Crystal & Space group & Theory & Resistivity ρ at 300 K [uOhm cm] \\
\hline
LaRhIn5 & P4/mmm & DFT (PBEsol) & 12.7 \\